Computed values

DFT (r2SCAN) gives Ba3Ca2Si2N6 (C2/c) (at 600 K) a lattice thermal conductivity (a) of 1.6 W/(m K), a lattice thermal conductivity (b) of 1.4 W/(m K) and a lattice thermal conductivity (c) of 1.5 W/(m K).
r2SCAN+rVV10 predicts that tetragonal AgGaSiSe4 (No. 82) (temperature: 600 K) has a lattice thermal conductivity of 0.98 W/(m K), an isotopically pure lattice thermal conductivity of 0.98 W/(m K), a lattice thermal conductivity in 100 nm grains of 0.74 W/(m K), a lattice thermal diffusivity of 0.60 mm²/s, an isochoric heat capacity of 1.63 MJ/(m³ K) and a heat capacity weighted anharmonic linewidth percent of frequency of 5.5.
r2SCAN+rVV10 gives trigonal La2TeS2 (No. 164) (temperature: 600 K) a lattice thermal conductivity (a) of 2.2 W/(m K), a lattice thermal conductivity (b) of 2.2 W/(m K) and a lattice thermal conductivity (c) of 2.5 W/(m K).
DFT (r2SCAN) gives tetragonal La2PdO4 (No. 130) (temperature: 600 K) a lattice thermal conductivity of 3.6 W/(m K), an isotopically pure lattice thermal conductivity of 3.7 W/(m K), a lattice thermal conductivity in 100 nm grains of 2.6 W/(m K), a lattice thermal diffusivity of 1.5 mm²/s, an isochoric heat capacity of 2.45 MJ/(m³ K) and a heat capacity weighted anharmonic linewidth percent of frequency of 3.2.
DFT (r2SCAN) gives M'-type yttrium tantalate (temperature: 300 K) a lattice thermal conductivity of 6.5 W/(m K), an isotopically pure lattice thermal conductivity of 6.5 W/(m K), a lattice thermal conductivity in 100 nm grains of 4.7 W/(m K), a lattice thermal diffusivity of 2.6 mm²/s, an isochoric heat capacity of 2.56 MJ/(m³ K) and a heat capacity weighted anharmonic linewidth percent of frequency of 1.9.
r2SCAN+U gives MgNi4O8 (R-3m) (at 600 K) a lattice thermal conductivity (a) of 17 W/(m K), a lattice thermal conductivity (b) of 17 W/(m K) and a lattice thermal conductivity (c) of 6.6 W/(m K).
r2SCAN+U gives trigonal SrMn(PO4)2 (No. 147) (temperature: 600 K) a lattice thermal conductivity of 1.7 W/(m K), an isotopically pure lattice thermal conductivity of 1.7 W/(m K), a lattice thermal conductivity in 100 nm grains of 1.7 W/(m K), a lattice thermal diffusivity of 0.57 mm²/s, an isochoric heat capacity of 3.04 MJ/(m³ K) and a heat capacity weighted anharmonic linewidth percent of frequency of 7.4.
DFT (r2SCAN) gives Sr7Zr(BO3)6 (R-3) (at 300 K) a lattice thermal conductivity (a) of 0.99 W/(m K), a lattice thermal conductivity (b) of 0.99 W/(m K) and a lattice thermal conductivity (c) of 1.3 W/(m K).
r2SCAN+rVV10 gives orthorhombic SrHgGeSe4 (No. 40) (temperature: 300 K) a lattice thermal conductivity of 0.55 W/(m K), an isotopically pure lattice thermal conductivity of 0.55 W/(m K), a lattice thermal conductivity in 100 nm grains of 0.48 W/(m K), a lattice thermal diffusivity of 0.38 mm²/s, an isochoric heat capacity of 1.43 MJ/(m³ K) and a heat capacity weighted anharmonic linewidth percent of frequency of 7.5.
r2SCAN+rVV10 predicts that AlTe (C2/m) (at 300 K) has a lattice thermal conductivity (a) of 2.0 W/(m K), a lattice thermal conductivity (b) of 12 W/(m K) and a lattice thermal conductivity (c) of 2.5 W/(m K).
DFT (r2SCAN) gives trigonal SrAl2Ge2O8 (No. 147) (temperature: 600 K) a lattice thermal conductivity (a) of 2.6 W/(m K), a lattice thermal conductivity (b) of 2.6 W/(m K) and a lattice thermal conductivity (c) of 2.1 W/(m K).
DFT (r2SCAN) gives ThGeO4 (I41/a) (at 600 K) a lattice thermal conductivity of 4.4 W/(m K), an isotopically pure lattice thermal conductivity of 4.4 W/(m K), a lattice thermal conductivity in 100 nm grains of 3.2 W/(m K), a lattice thermal diffusivity of 1.5 mm²/s, an isochoric heat capacity of 2.99 MJ/(m³ K) and a heat capacity weighted anharmonic linewidth percent of frequency of 2.7.
DFT (r2SCAN) predicts that trigonal AgAsTeO6 (No. 163) (temperature: 300 K) has a lattice thermal conductivity of 4.4 W/(m K), an isotopically pure lattice thermal conductivity of 4.4 W/(m K), a lattice thermal conductivity in 100 nm grains of 3.9 W/(m K), a lattice thermal diffusivity of 1.9 mm²/s, an isochoric heat capacity of 2.34 MJ/(m³ K) and a heat capacity weighted anharmonic linewidth percent of frequency of 1.5.
DFT (r2SCAN) gives trigonal SrPtTeO6 (No. 149) (temperature: 600 K) a lattice thermal conductivity of 4.7 W/(m K), an isotopically pure lattice thermal conductivity of 4.8 W/(m K), a lattice thermal conductivity in 100 nm grains of 3.7 W/(m K), a lattice thermal diffusivity of 1.8 mm²/s, an isochoric heat capacity of 2.67 MJ/(m³ K) and a heat capacity weighted anharmonic linewidth percent of frequency of 1.7.
DFT (r2SCAN) predicts that triclinic Ni7PtSi8 (No. 2) (temperature: 300 K) (remark: metallic, and in good metals electrons carry most of the heat; the lattice part leaves out scattering by electrons, so may be too high) has a lattice thermal conductivity (a) of 5.1 W/(m K), a lattice thermal conductivity (b) of 5.1 W/(m K) and a lattice thermal conductivity (c) of 4.7 W/(m K).
DFT (r2SCAN) predicts that rhombohedral K2Ta4O11 (No. 167) (temperature: 300 K) has a lattice thermal conductivity of 1.9 W/(m K), an isotopically pure lattice thermal conductivity of 1.9 W/(m K), a lattice thermal conductivity in 100 nm grains of 1.7 W/(m K), a lattice thermal diffusivity of 0.75 mm²/s, an isochoric heat capacity of 2.56 MJ/(m³ K) and a heat capacity weighted anharmonic linewidth percent of frequency of 4.8.